Zn-for-Ti substitution in amorphous Ti35Al15N50 (mean over sites) was studied in RPBE on r2SCAN geometries (remark: not checked against measurements; a learned potential made the glass; other atoms move most in some hops; only 2 sites gave a value; sites were chosen for an easy hop of the host's atom), where its barrier to jump into a neighbouring Ti vacancy equals 0.45 eV.

Within RPBE on r2SCAN geometries, Pd on Ti's site in amorphous TiSi (mean over sites) (remark: not checked against measurements; a learned potential made the glass; other atoms move most in some hops; sites were chosen for an easy hop of the host's atom) is found to have a barrier to jump into a neighbouring Ti vacancy of 0.30 eV.

Within PBEsol on r2SCAN geometries, Pt-for-Ti substitution in amorphous Ti42Si8N50 (mean over sites) (remark: not checked against measurements; a learned potential made the glass; some hops don't start from their lowest state; sites were chosen for an easy hop of the host's atom) is found to have a barrier to jump into a neighbouring Ti vacancy of 0.76 eV.